According to HSE12s, Y2VCu3 (space group No. 166) (in the Y2VIr3 lattice) has a total magnetic moment per atom of 0.66 μB/atom.

At the r2SCAN level, K2PbSTe (space group No. 11) (+3.6% shear deformation between [100] and [010]) shows a frequency of the lowest Γ-point optical mode (negative values denote imaginary frequencies) of 35.53 1/cm, a mean electronic dielectric constant ε_∞ of 5.003 and an orientationally averaged refractive index in the long-wavelength limit of 2.237.